We ran PBEsol on a neutral Rh antisite on the La site in LaRhCuZn (space group R3m, rhombohedral) (32-atom supercell, referenced to the pure elements) and found that its formation enthalpy is 3.31 eV. We ran r2SCAN on a neutral O vacancy (site 5 of 8) in Ti3SiO8 (space group Cm) (36-atom cell, from the pure elements) and found that its formation enthalpy is 5.50 eV. We ran OFR2 on a neutral O vacancy (site 3 of 3) in Mn4SnO8 (space group C2/m) (26-atom cell, from the pure elements) (remark: not the ground state; doubtful: it includes the strain energy of another functional's geometry) and found that its formation enthalpy is 3.61 eV. When a neutral vacant N site (next to 2 Al and 2 In) in ordered In0.2Al0.8N (space group Imm2, orthorhombic) (50-atom supercell, referenced to the pure elements) is calculated with PET-OMat-S+D3(BJ) (machine-learned potential), the formation enthalpy is 2.25 eV. We ran r2SCAN+rVV10 on a neutral vacant N site (4-fold site) in LaCoN3 (space group P-1, triclinic) (30-atom supercell, referenced to the pure elements) (remark: doubtful) and found that its formation enthalpy is 1.49 eV. When a neutral Sb vacancy (site 1 of 3) in Sr2CaPd3Sb4 (space group P-4m2) (30-atom cell, from the pure elements) is calculated with HSE06 (remark: doubtful: it includes the strain energy of another functional's geometry), the formation enthalpy is 1.11 eV. When a neutral vacant Ni site (site 1 of 3) in CoPtNi3Al3 (space group Pm, monoclinic) (24-atom supercell, referenced to the pure elements) is calculated with HSE06 (remark: doubtful: it includes the strain energy of another functional's geometry), the formation enthalpy is 1.09 eV. When a neutral vacant In site (site 2 of 5) in ordered InAs0.2Sb0.8 (space group Cm, monoclinic) (30-atom supercell, referenced to the pure elements) is calculated with OFR2 (remark: doubtful: it includes the strain energy of another functional's geometry), the formation enthalpy is 2.77 eV. We ran HSE06 on a neutral W antisite on the Co site in monoclinic double perovskite strontium cobalt tungstate (40-atom supercell, referenced to the pure elements) (remark: doubtful: it includes the strain energy of another functional's geometry) and found that its formation enthalpy is 2.30 eV. When a neutral vacant Te site (next to 1 Ag, 2 Ge and 3 La) in LaAgGeTe3 (space group P21/m, monoclinic) (24-atom supercell, referenced to the pure elements) is calculated with WC (remark: doubtful: it includes the strain energy of another functional's geometry), the formation enthalpy is 2.58 eV. We ran PET-OMat-S (machine-learned potential) on a neutral vacant H site in Cs4HClBr2 (space group P2/m, monoclinic) (32-atom supercell, referenced to the pure elements) and found that its formation enthalpy is 0.36 eV. When a neutral In vacancy (site 3 of 3) in In3AlN3As (space group Pm) (32-atom cell, from the pure elements) is calculated with HSE06 (remark: doubtful: it includes the strain energy of another functional's geometry), the formation enthalpy is 1.97 eV. When a neutral vacant C site (site 1 of 8) in TiSi7C8 (space group Cm, monoclinic) (32-atom supercell, referenced to the pure elements) is calculated with HSE06 (remark: doubtful: it includes the strain energy of another functional's geometry), the formation enthalpy is 4.67 eV. When a neutral interstitial F atom in YScIn2N4 (space group I4/mmm, tetragonal) (32-atom supercell, referenced to the pure elements) is calculated with SevenNet-l3i5 (machine-learned potential), the formation enthalpy is -0.89 eV. When a neutral vacant Nb site (site 4 of 4) in ordered NbAs0.5P0.5 (space group Cm, monoclinic) (24-atom supercell, referenced to the pure elements) is calculated with rSCAN (remark: doubtful: it includes the strain energy of another functional's geometry), the formation enthalpy is 4.06 eV. When a neutral vacant B site in Ti2Ir6B (space group Fm-3m, cubic) (36-atom supercell, referenced to the pure elements) is calculated with PBEsol, the formation enthalpy is 0.26 eV. We ran r2SCAN on a neutral N interstitial in Mg2YPd5 (space group I4/mmm) (32-atom cell, from the pure elements) and found that its formation enthalpy is 0.90 eV. When a neutral vacant Mg site in ordered Mg0.25Cd0.75S0.25Te0.75 (space group R3m, rhombohedral) (32-atom supercell, referenced to the pure elements) is calculated with PBEsol (remark: doubtful), the formation enthalpy is 3.32 eV. When a neutral Ge interstitial in Ge3Si2 (space group Imm2) (30-atom cell, Ge-rich) is calculated with vdW-DF2 (remark: doubtful: it includes the strain energy of another functional's geometry), the formation enthalpy is 5.44 eV. We ran PBEsol on a neutral vacant Ni site (4-fold site) in AuNi5Se8 (space group F-43m, cubic) (28-atom supercell, referenced to the pure elements) and found that its formation enthalpy is 0.65 eV. When a neutral vacant O site (next to 1 Hf and 1 Zr) in ordered Hf0.75Zr0.25O2 (space group I-42m, tetragonal) (24-atom supercell, referenced to the pure elements) is calculated with r2SCAN (remark: doubtful), the formation enthalpy is 6.42 eV. We ran PBEsol on a neutral vacant Te site in RbLiTe (space group P4/nmm, tetragonal) (48-atom supercell, referenced to the pure elements) and found that its formation enthalpy is 3.96 eV. When a neutral vacant Te site in a sheet of GeTe (germanium monotelluride) (in the germanium-rich limit, using a cell of 36 atoms) is calculated with r2SCAN, the formation enthalpy is 2.00 eV. When a neutral Sc antisite on the Al site in Mg3Sc4Al (space group P4/mmm, tetragonal) (32-atom supercell, referenced to the pure elements) is calculated with r2SCAN, the formation enthalpy is 1.43 eV. We ran SevenNet-l3i5 (machine-learned potential) on a neutral vacant Bi site in TiBiSe2 (space group P-6m2, hexagonal) (36-atom supercell, referenced to the pure elements) and found that its formation enthalpy is -0.05 eV. We ran HSE06 on a neutral vacant Cs site in CsTlO2 (space group R-3m, rhombohedral) (28-atom supercell, referenced to the pure elements) (remark: doubtful: it includes the strain energy of another functional's geometry) and found that its formation enthalpy is 2.84 eV. We ran HSE06+D3(BJ) on a neutral S vacancy in LaCu2Bi2S2O4 (space group I4/mmm) (33-atom cell, from the pure elements) (remark: doubtful: it includes the strain energy of another functional's geometry) and found that its formation enthalpy is 1.05 eV. When a neutral vacant Pd site (site 6 of 7) in Pt3Pd13 (space group Amm2, orthorhombic) (in the platinum-rich limit, using a cell of 32 atoms) is calculated with r2SCAN, the formation enthalpy is 1.07 eV. When a neutral Ag antisite on the Rh site in Rh2AgSe4 (space group I41/amd, tetragonal) (28-atom supercell, referenced to the pure elements) is calculated with r2SCAN+rVV10 (remark: doubtful: it includes the strain energy of another functional's geometry), the formation enthalpy is 1.85 eV. When a neutral vacant Cs site in Cs2KRhF6 (space group Fm-3m, cubic) (40-atom supercell, referenced to the pure elements) is calculated with MACE-MPA-0 (machine-learned potential), the formation enthalpy is 3.47 eV. We ran r2SCAN+D3(BJ) on a neutral vacant Rh site (4-fold site) in MgRh6Si4 (space group P-6m2, hexagonal) (33-atom supercell, referenced to the pure elements) and found that its formation enthalpy is 2.03 eV. We ran PBEsol on a neutral Th antisite on the Mg site in Mg2Th (space group Fd-3m, cubic) (in the magnesium-rich limit, using a cell of 24 atoms) (remark: doubtful) and found that its formation enthalpy is 0.47 eV.